{"compound": "Zr3CoSi2", "space_group": "Pnma", "system": "(001) surface, 10.3 Å film", "method": "r2SCAN+rVV10", "density of states within about 0.2 eV of the Fermi level [states/eV per atom]": 0.769}